Computed values

## AgAu2PtPd2 (Amm2)
WC results
remark: doubtful: it includes the strain energy of another functional's geometry
ΔE_mix vs. Amm2 Pt3Au2Ag and Amm2 Pd3Au2Ag: -0.436 meV/atom